DFT results

According to HSE06, the neutral yttrium vacancy in In3Pd2Y3 in P31m (supercell of 24 atoms) has an electronic density of states near the Fermi level (within about 0.4 eV) of 0.499 states/eV per atom.
According to HISS, AlMoTiN in P-3m1 has an electronic density of states near the Fermi level (within about 0.4 eV) of 0.441 states/eV per atom.
According to BEEF-vdW, B1 indium monoselenide has an electronic density of states near the Fermi level (within about 0.4 eV) of 0.490 states/eV per atom.
At the MVS level, Co2PdAl3 in P4/mmm shows an electronic density of states near the Fermi level (within about 0.4 eV) of 0.431 states/eV per atom.
According to PBEsol, iron at the copper position in CuV5 in C2/m (1-in-4 replacement) has an electronic density of states near the Fermi level (within about 0.4 eV) of 1.179 states/eV per atom.
At the vdW-DF-cx level, a neutral Nb vacancy (site 1 of 4) in Zr3Nb4N7 in Cm (42-atom cell) shows an electronic density of states near the Fermi level (within about 0.4 eV) of 0.334 states/eV per atom.
According to HSE06, FeMn2B2 in P4/mbm has an electronic density of states near the Fermi level (within about 0.4 eV) of 0.304 states/eV per atom, a spin polarization near the Fermi level of -23.88 % and a maximum local spin moment of 3.451 μB.
At the r2SCAN level, tantalum at the titanium position in In3Ti2 in P4/m (1-in-12 replacement) shows an electronic density of states near the Fermi level (within about 0.4 eV) of 0.572 states/eV per atom.
According to HSE06, a neutral Nb vacancy (next to 2 Ge and 12 Nb) in Nb8Ge in Fmmm (36-atom cell) has an electronic density of states near the Fermi level (within about 0.4 eV) of 0.741 states/eV per atom.
At the r2SCAN level, boron at the carbon position (site 8 of 8) in V2NbHfC4 in R3m (4.17% B substitution) shows an electronic density of states near the Fermi level (within about 0.4 eV) of 0.394 states/eV per atom.
According to HSE06, the neutral silver vacancy in AlAgYCa in F-43m (supercell of 32 atoms) has an electronic density of states near the Fermi level (within about 0.4 eV) of 0.461 states/eV per atom.
According to HSEsol, lutetium at the yttrium position (next to 3 S and 3 Se) in Y8CSe3S4 in R-3m (1-in-16 replacement) has an electronic density of states near the Fermi level (within about 0.4 eV) of 0.285 states/eV per atom.
According to r2SCAN+rVV10, phosphorus at the silicon position (site 3 of 5) in ordered Sn0.5Ge0.1875Si0.3125 in Pm (1-in-10 replacement) has an electronic density of states near the Fermi level (within about 0.4 eV) of 0.141 states/eV per atom.
At the r2SCAN level, nitrogen at the oxygen position in CoSr2O2Br2 in I4/mmm (1-in-10 replacement) shows an electronic density of states near the Fermi level (within about 0.4 eV) of 0.062 states/eV per atom, a spin polarization near the Fermi level of -19.19 %, a total spin magnetic moment of the cell of 14 μB and a maximum local spin moment of 2.486 μB.
At the PBEsol level, nickel at the silver position (site 3 of 5) in In3Ag5 in P3m1 (1-in-20 replacement) shows an electronic density of states near the Fermi level (within about 0.4 eV) of 0.385 states/eV per atom.
At the r2SCAN level, Nb substituting for Ta in TiTaGe in I4/mmm (1 in 10) shows an electronic density of states near the Fermi level (within about 0.4 eV) of 0.571 states/eV per atom.
According to HSE06, the neutral magnesium vacancy (11-fold site) in In2Mg4N in I41/amd (supercell of 28 atoms) has an electronic density of states near the Fermi level (within about 0.4 eV) of 0.219 states/eV per atom.
According to AM05, Ag3Pd13 in Amm2 has an electronic density of states near the Fermi level (within about 0.4 eV) of 1.453 states/eV per atom.
According to WC, a neutral palladium antisite on the yttrium site in Ga2PdY in Cmcm (supercell of 32 atoms) has an electronic density of states near the Fermi level (within about 0.4 eV) of 0.453 states/eV per atom.
According to r2SCAN, zinc at the nickel position (12-fold site) in Ni7As2Te in I4/mmm (2.86% Zn substitution) has an electronic density of states near the Fermi level (within about 0.4 eV) of 0.698 states/eV per atom.
At the r2SCAN+D4 level, neutral interstitial gallium in Al4Ga3ZnCa2 in P-4m2 (supercell of 30 atoms) shows an electronic density of states near the Fermi level (within about 0.4 eV) of 0.255 states/eV per atom.
According to r2SCAN-L, lanthanum at the vanadium position (12-fold site) in V5Se4 in I4/m (1-in-15 replacement) has an electronic density of states near the Fermi level (within about 0.4 eV) of 0.880 states/eV per atom.
At the SCAN+rVV10 level, lead at the indium position (site 3 of 3) in In3Au2Sb in P-4m2 (8.33% Pb substitution) shows an electronic density of states near the Fermi level (within about 0.4 eV) of 0.322 states/eV per atom.
At the SCAN level, hexagonal Pd2Ge shows an electronic density of states near the Fermi level (within about 0.4 eV) of 0.241 states/eV per atom.